Computed values

r2SCAN+rVV10 run on pristine Mo(110), Si atom (bonded to F and 3 C) of intact adsorbed SiMe3F, at a coverage of 0.89/nm² (remark: at best metastable, as a reacted form is lower) finished: Si–F bond length = 1.65 Å, Si–C bond length = 1.85 Å, Δz above the uppermost heavy atom of the adsorbate-free surface = 3.8 Å